First-principles data

Mg4ZrGeO8 (space group C2/m) by GGA-PBEsol -> average electron effective mass 0.39 m_e